Computed values

Lu4AsS3 (I4/mmm); r²SCAN; plasma energy ħω_p: 6.10 eV; r.m.s. Fermi speed: 9.03 ×10⁵ m/s; bulk resistivity × electron mean free path: 12.4 ×10⁻¹⁶ Ω m²; lowest Drude plasma frequency: 5.71 eV; largest principal value of ω$_p$: 6.29 eV; ρλ product along the best axis: 11.7 ×10⁻¹⁶ Ω m²
MnRu6Al5 (Cmmm); r²SCAN; ρλ figure of merit along the worst transport axis: 15.1 ×10⁻¹⁶ Ω m²